Calculated properties

We ran r2SCAN+rVV10 on a (001) thin film of Ge1 Si5 Ta3 (~13 Å slab cut parallel to the {0001} planes of the hexagonal parent structure) and found that its calculated energy gap is 0.00 eV. We ran SCAN+rVV10 on Ag3 Sc3 Se2 Te4 (space group #12) and found that its formation energy from the elements is -0.98 eV/atom. We ran hybrid DFT (HSE06) on the (100) surface plane of F5 Na1 O1 Rb2 Zr1 (space group #107) (12.3 Å thick layer) and found that its calculated minimum direct band gap is 5.813 eV. When a (001) thin film of I2 In1 (about 11 Å thick, with bromine in place of the outermost iodine) is calculated with hybrid DFT (HSE06), the calculated minimum direct band gap is 2.672 eV.